1. thermal ALD of HfSi on Si-terminated HfSi(210) (axes b < c < a) from HfCl4, then SiH4, then H2, doses: 10 Pa for 2 s then 100 Pa for 10 s then 100 Pa for 10 s, with 5 s purges: a mean-field microkinetic model on optB88-vdW//rev-vdW-DF2 (worse than guessing on published processes) (remark: this model missed its lab check; some by-products' volatility is assumed; no growth of HfSi; that may be false, as this functional puts deposition too far uphill) net Hf growth per cycle (400 °C) 0.00 atoms/nm², net Si growth per cycle (400 °C) 0.00 atoms/nm²